{"compound": "N3≡Ga• dangling bond near the SiO2/Al0.25Ga0.75N polar-face interfaces", "system": "0.6 Å into the Al0.25Ga0.75N from interface 1, the metal face, (0001), of Al0.25Ga0.75N against SiO2, total charge 0, reaction: among the atoms of Ga-H + H′2, a step that breaks Ga-H and H-H and forms Ga-O and H-H", "method": "HSE06 hybrid DFT", "remark": "one path at one site in one model; the H2 is bound to the site; the products have a lower arrangement; not checked against measurements", "energy of the final state relative to the neutral passivated site alone and H2 in the gas [eV]": 0.26}